amorphous 3:2:1 indium-gallium-zinc oxide, O atom (bonded to 3 In; 3.10 Å from the defect) at an O vacancy holding one H (charge -1; as H on metal; the missing O was bonded to 2 In and 2 Ga; nearest metals Ga at 1.7 Å, Ga at 1.9 Å, In at 2.9 Å, In at 3.4 Å and In at 3.4 Å); DFT (r2SCAN) (remark: such values missed their lab check; a learned potential made the glass; it may ionize in a larger cell; metals trap two of the electrons, and in HSE06 such forms are almost never as stable as charge +1; includes a lasting rearrangement of the glass); ¹⁷O QCC (C_Q): 4.72 MHz; η (EFG): 0.49
single-layer InSe stacked on polar single-layer Ga2Te3 with the α-In2Se3 structure, 1×1 on 1×1 cells, the polar layer strained to fit, the polar layer's dipole towards InSe, which lies on its fourfold side; rev-vdW-DF2 (remark: not checked against measurements; rough, as the gap is nearly or fully closed); conduction-band offset (CBO) of InSe with respect to the polar layer: -0.003 eV; EC of InSe relative to E_vac on the polar-layer side of the stack: -5.091 eV
protonolysis reaction Sn(OH)Cl(g) + H2O(g) → Sn(OH)2(g) + HCl(g); collision-limit rate theory on ωB97M-V//ωB97X-D3(BJ) (remark: this method missed its lab check on rates; no saddle was found, and the real rate may be far lower); log10 of an upper limit on the reaction probability per collision at 100 °C in the high-pressure limit: -9.5; log10 of an upper limit on the reaction probability per collision at 200 °C in the high-pressure limit: -7.6; log10 of an upper limit on the reaction probability per collision at 300 °C in the high-pressure limit: -6.3; log10 of an upper limit on the reaction probability per collision at 400 °C in the high-pressure limit: -5.4
RhAl [Pm-3m], tin-on-rhodium substitution, rich limits set by the pure elements or spontaneous vacancies, ignoring other compounds; RPBE on r2SCAN geometries (remark: not checked against measurements; may not be converged with the cell's size); Sn impurity formation energy in the Rh-rich limit, referenced to bulk Sn: 4.47 eV; Sn impurity formation energy in the Al-rich limit, referenced to bulk Sn: 2.89 eV
bilayer of GaSe-type Ga2SSe (Se-Ga-Ga-S from the bottom) on ZrS2 sliding from AbC AbbA to AbC BccB stacking, sites lettered from the bottom, anions in capitals, strained to a common lattice; rev-vdW-DF2 (remark: not checked against measurements; sensitive to the choice of valence shells); interlayer binding energy (in AbC AbbA stacking): 18.12 meV/Å²; sliding barrier out of AbC AbbA stacking: 22.58 meV per unit cell; ΔE_slide/A out of AbC AbbA stacking: 1.929 meV/Å²; energy barrier to sliding out of AbC BccB stacking: 5.92 meV per unit cell; peak interlayer shear stress (out of AbC AbbA stacking): 393 MPa
CuAl [C2/m], nitrogen–vacancy defect pair (N_i–V_Cu), vacancy on the 2a Cu site, cell with β = 125°; DFT (r2SCAN) (remark: not checked against measurements; a lower pair with a displaced host atom isn't counted); formation energy above that of the most favorable N site, at the Cu-rich extreme where the formation energy of a native defect falls to zero: 0.74 eV; formation energy above that of the most favorable N site, at the Al-rich extreme where the formation energy of a native defect falls to zero: 0.74 eV; E_f − E_f,min for N sites at mid-range chemical potentials: 0.74 eV
the Σ3 (111)[1-10] symmetric tilt grain boundary in fcc Au, pulled along its normal at 0 K with the lateral lattice held, 12-site bicrystal 2.9 Å across at its narrowest with boundaries 14 Å apart, 450 eV cutoff; RPBE (remark: not checked against measurements; usually a few % past an instability); σ_ideal (peak normal tensile stress): 9.7 GPa
NiSi(010) (clean surface, Pnma indexing, b = shortest axis), Hf atom (bonded to 4 N, and to Si and Ni of the surface) of intact adsorbed Hf(NMe2)4, coverage 0.44 per nm²; r2SCAN ΔSCF on r2SCAN+rVV10 geometries (remark: its lab check passed, but had no case like this; the thin slab distorts; the surface is metastable, as it has a lower form; partly dissociated, with a bond stretched by over 18%; its calibration, in a metal, may not carry over; less sure for a transition metal in a compound); Hf 4f7/2 binding energy (referenced to the Fermi level, calibrated to one measured line): 15.91 eV
α-cristobalite SiO2(101) with 4.9 single silanols per nm², band of the O-H stretch of weakly hydrogen-bonded OH bonded to Si (one mode per cell) at the reacting site before the step O-Ru(EtCp)* + N2H4 → O-Ru(NHNH2)* + EtCpH (earlier: Ru(EtCp)(dmpd) binds at O-H and loses dmpd as Hdmpd; dmpd = 2,4-dimethylpentadienyl), 1.6 nm² cell; r2SCAN+rVV10 (remark: such values missed their lab check in r2SCAN+rVV10); ω_harm: 3684 1/cm; harmonic frequency of the deuterated isotopologue (D replacing H): 2683 1/cm
cation-codoped polar orthorhombic HfO2 containing Mg (3.12% of cation sites) and W (3.12% of cation sites), stress-free, one quasi-random Hf30MgWO64 cell, single domain, axis 1 the long one and 3 along the polarization as counted from fluorite; DFT (LDA) (remark: not checked against measurements); piezoelectric coefficient d33: -2.5 pm/V; piezoelectric coefficient d31: -2.2 pm/V; piezoelectric coefficient d32: -1.7 pm/V; piezoelectric coefficient d15: -2.0 pm/V; piezoelectric coefficient d24: 7.6 pm/V; d33,f (clamped film, along c): -3.72 pm/V
reaction ZrCp2Cl2* + AlCl3* → ZrCp2Cl* + AlCl4* on Al-terminated D023-ZrAl3(110); harmonic transition-state theory on rev-vdW-DF2 (remark: this method missed its lab check on barriers; only an estimate, as no saddle converged; further bonds break past the saddle); log10 of the reverse reaction rate per site in s⁻¹ at unit coverages and 300 °C: 7.8
polar o-Hf0.25Zr0.75O2 with 12.5% of the cations replaced by Ga and 3.12% of the O sites left vacant as compensation, stress-free, one quasi-random Zr21Hf7Ga4O62 cell; DFT-PBEsol (remark: not checked against measurements; the polar phase is strongly distorted); unit-cell edge length a: 5.249 angstrom; cell parameter b: 5.023 angstrom; lattice constant c: 5.063 angstrom
intermediate no. 3 in the aqueous H3PO4 reaction that cleaves the Si-O bond of Si(OSiH3)2(OCH3)-OSiH3, a SiO2 cluster model, 3 further explicit waters, etchant at 1 mol/L, associative path; at this point: adduct; ωB97M-V/SMD//B3LYP-D4; Wiberg bond order (WBO) of the silicon–oxygen bond to the leaving group: 0.33; IAO-derived charge of the silicon center: 1.87 e; IAO partial charge of the leaving oxygen atom: -0.83 e
wurtzite AlN, scandium–vacancy defect pair (Sc_Al–V_N), charge -2, spin 1/2, about C1 symmetry, nucleus: N with 4 Al at 1.86 to 1.97 Å, 3.53 Å from the atom with the most spin; DD-PBE0 on HSE06 geometries; isotropic ¹⁴N hfcc: 26.3 MHz; dipolar hyperfine coupling T of ¹⁴N (A∥ = A_iso + 2T): 2.26 MHz; N↑ − N↓ in the atom's Voronoi cell: 0.058 electrons
As2Se3 [C2/m], lead-on-arsenic substitution, on the 4i site with 3 Se neighbours at a mean 2.47 Å; HSE06 + a hydrogenic model with r2SCAN's band mass (remark: spin-orbit coupling matters here, and is left out; this method missed its lab check); (0/−) acceptor level above the valence band: 0.00 eV; (0/−) acceptor level below the conduction band: 1.02 eV
antipolar orthorhombic (Pbca) HfO2 with N on 3.12% of the anion sites and H on 3.12% of the anion sites, stress-free, Hf32O60N2H2 cell; DFT (r2SCAN) (remark: not checked against measurements); E − E_Pca2_1: -16.1 meV per formula unit